DFT results

Q: What does r2SCAN give for K₃Na₄Mn₁₂Ga₄As₁₂Te₄ [P3̄m1]?
A: The incompressibility is 33 GPa.

Task: estimate the r2SCAN result for Si₁₁As₄ [F4̄3m].
Answer: incompressibility 79 GPa

Task: estimate the r2SCAN result for WNiB [P6̄2m].
Answer: incompressibility 333 GPa

Task: estimate the r2SCAN+rVV10 result for Sc₂SbAs [R3̄m].
Answer: incompressibility 83 GPa